compound	space group	system	method	result
cesium rubidium bismuth fluoride CsRb₂BiF₆	#146	-	DFT-HSE06	calculated bandgap energy 6.21 eV
TlSbF4	C2	-	DFT-r2SCAN	D_calc 5.712 g/cc; average nearest-neighbour interatomic distance 2.115 Å; lattice constant a 7.782 Å; cell length b 4.869 Å; c-axis length 6.377 Å; angle between the a and c axes of the conventional cell 104.6 °
vanadium molybdenum phosphide VMoP₂	#164	-	DFT-PBEsol	electrical resistivity at 300 K 19.0 μΩ-cm
HfTiSn₂ intermetallic	#123	-	r2SCAN+rVV10	electronic density of states near the Fermi level (within about 0.2 eV) 0.499 states/eV per atom; mean carrier speed at the Fermi energy 4.801 10⁵ m/s
sodium strontium aluminum hydride NaSrAlH₆	#216	+4.5% [001]/[110] shear strain	r2SCAN+D4	calculated bandgap energy 3.18 eV
HfIrPtAu intermetallic	#47	-	DFT-HSE06	frequency of the lowest Γ-point optical mode (negative values denote imaginary frequencies) 103.4 cm^-1
Zn₆MgSe₅Te₂	#160	-	r2SCANh+SOC	calculated Eg^dir 1.039 eV
Ge₂SO₃	#8	-	BEEF-vdW	ΔE_mix vs. P63mc GeS₂ and P63mc GeO₂ 102.2 meV atom⁻¹